Task: estimate the rev-vdW-DF2 result for solid Nb2Sr(dmae)2(C2H6O)2(OEt)10 (C2H6O has SMILES CCO) (molecular crystal, space group Pbcn, 4 formula units per primitive cell, an ordered model of a disordered crystal).
Answer: mean Nb–O bond distance 1.989 Å, mean Sr–O bond distance 2.589 Å, mean Sr–N bond distance 2.818 Å, mean bridged Nb-Sr distance 3.777 Å, shortest intermolecular H···H distance 2.15 Å and closest approach of carbon and hydrogen atoms in different molecules 2.81 Å